tetragonal Mo4BSi(101) surface (No. 124) (thickness t = 9.2 Å) was studied in PBEsol, where its calculated band gap equals 0.00 eV.
monoclinic Ta5Co (No. 10) was studied in TM, where its density of states within about 0.4 eV of the Fermi level equals 0.792 states/eV per atom, its spin polarisation near the Fermi level equals 1.50 % and its largest spin moment on one atom equals 1.081 μB.
Within PBEsol, tetragonal SnMoO4(110) surface (No. 109) (thickness t = 4.7 Å) (remark: not the ground state) is found to have an electron affinity of 3.86 eV.
Within DD-RSH-CAM+SOC, Hg substituting for Cd (Hg_{Cd}) in tetragonal AgCd2GaS4 (No. 121) (site fraction 1/8) is found to have a calculated widest gap near the Fermi level of 2.472 eV and a calculated gap between filled and empty levels of 2.472 eV. Experimentally, AgCd2GaS4 (orthorhombic) has an optical gap of 2.15 eV (300 K, n-type).
Within HSE06, rhombohedral GeHfO3 (No. 160) is found to have a calculated smallest direct gap of 4.798 eV and a hole mass (harmonic mean over directions) of 1.518 m_e.
Sr2AgAl (P21/m) was studied in PBEsol, where its formation energy equals -0.20 eV/atom.
A neutral vacant Nb site (Vac_{Nb}) (site 1 of 2) in orthorhombic Ti3Nb2Ru6Al (No. 25) (24-site supercell) was studied in HSE06 (remark: doubtful: the average over energy may be far from the value at the Fermi level itself, and can even change the other way), where its density of states within about 0.4 eV of the Fermi level equals 0.256 states/eV per atom.
Within PBEsol, cubic Ca6HfS8 (No. 225) is found to have a calculated band gap of 2.11 eV.